First-principles data

dissociation of adsorbed SiH3CH3 into SiH2CH3* and H* on Si-terminated WSi2(112) (tetragonal phase) bearing 4.0 N(CH3)2 per nm², simulation cell of 1.24 nm² in the surface plane / harmonic transition-state theory on RPBE//rev-vdW-DF2 / log10 of the site-normalized backward rate constant in s⁻¹ at unit coverages, 300 °C: -1.2 / log₁₀ of the reaction probability per gas-surface collision at 300 °C, without blocking by the layer: -20.4
amorphous oxide with a metal composition of In:Ga:Zn = 4:1:1, O atom (bonded to 3 In; 2.83 Å from the defect) at an O vacancy holding one H (charge -1; as H on metal; the missing O was bonded to 4 In; nearest metals In at 1.9 Å, In at 1.9 Å, In at 2.2 Å, In at 2.7 Å and In at 3.9 Å) / LAK on r2SCAN geometries (remark: such values missed their lab check; a learned potential made the glass; it may ionize in a larger cell; metals trap two of the electrons, and in HSE06 such forms are almost never as stable as charge +1) / ¹⁷O quadrupolar coupling constant C_Q: 4.76 MHz
theta-Al2O3 (C2/m), F on O's site next to Mg on Al's site, charge +1, spin 1/2, on the O site with 3 Al at a mean 1.83 Å and the Al site with 6 O at a mean 1.93 Å, about C1 symmetry, nucleus: Al with 4 O at 1.73 to 1.83 Å, 1.83 Å from the atom with the most spin / DD-PBE0 on HSE06 geometries (remark: HSE06, which gave the structure, may spread the hole too far; the isotropic part lacks core polarization) / ²⁷Al isotropic hyperfine coupling constant: -23.0 MHz / axial part b of the aluminum-27 hyperfine interaction (A∥ = A_iso + 2b): 1.42 MHz
amorphous oxide with a metal composition of In:Ga:Zn = 5:1:3, O atom (bonded to 2 In and 1 Ga at 1.81 to 2.16 Å), undefected host, quenched structure no. 5 / LAK on r2SCAN geometries (remark: such values missed their lab check; a learned potential made the glass) / ¹⁷O quadrupolar coupling constant C_Q: 4.98 MHz
amorphous oxide with a metal composition of In:Ga:Zn = 2:1:3, O atom (bonded to 2 In and 1 Zn; 3.49 Å from the defect) at an O vacancy holding one H (charge +1; as H on metal; the missing O was bonded to 3 In; nearest metals In at 2.1 Å, In at 2.2 Å, In at 2.6 Å, Ga at 2.7 Å and Ga at 3.2 Å) / r2SCAN meta-GGA (remark: not checked against measurements; a learned potential made the glass; without the cell's charged background, about 0.2 eV higher per unit of positive charge; with the core hole its sign may differ) / O 1s BE shift (initial state only) vs. mean O BE of the defect-free film: -0.19 eV / change in the atom's initial-state O 1s binding energy on introducing the defect: 0.15 eV
bare hexagonal La2O3(0001), band of the torsion of CH3 bonded to N (mixed with the skeletal bend at N bonded to two C and two La; one mode per cell) at the reacting site after the step SiMe3(NMe2) → SiMe3* + NMe2*, lateral cell size 1.2 nm² / DFT (PBEsol) (remark: such values missed their lab check in r2SCAN+rVV10; the product may have lower forms; less sure, as it couples to atoms that were held) / harmonic normal-mode frequency: 284 cm^-1
reaction Ti(N(CH3)2)2Cl2* → Ti(CH3NCH2)(N(CH3)2)Cl2* + H* on Al-terminated Al3Ti(110) precovered with 7.1 CH3 per nm², simulation cell of 1.4 nm² in the surface plane / harmonic transition-state theory on RPBE//rev-vdW-DF2 (remark: an adsorbed state may be short-lived; the layer has a lower arrangement that the search missed; the program warned about an electronic state; the search may have missed a lower arrangement of the layer; the layer is metastable; may be too fast, as any rise to the separated fragments isn't counted; the reactant is unbound in this method, so this means little) / log10 kf(200 °C) in s⁻¹: -19.3 / log10 kf(300 °C) in s⁻¹: -13.9 / log10 kf(400 °C) in s⁻¹: -10.0
h-BN-like layered hexagonal ZnS (layers held flat), at its own relaxed lattice constants / r2SCAN meta-GGA / cell parameter a: 3.945 Å / c lattice parameter: 5.898 Å